First-principles data

Q: What does HSE06 on r²SCAN geometries give for an O atom (bonded to 1 In, 1 Ga and 2 Zn; 3.76 Å from the defect) at interstitial H (charge +1; as a hydroxyl; nearest metals Ga at 2.5 Å, Ga at 2.6 Å, Zn at 2.6 Å, In at 2.7 Å and Ga at 2.9 Å) in amorphous InGaZnO4 of low density (5.24 g/cm³) (remark: such values missed their lab check; a learned potential made the glass)?
A: The NQCC C_Q for ¹⁷O is 2.09 MHz.